Simulation summary

compound; space group; theory; result
BaAuRuO5; #74; a study of an altermagnet's splitting in HSE06 (with r2SCAN's k-mesh correction); mean altermagnetic spin-splitting energy calculated with the HSE06 hybrid functional 0.048 eV
(PH3F)(BF4); #146; HSE06+D3; "computed direct gap E_g^dir 8.80 eV; mass density 2.05 g/cm³"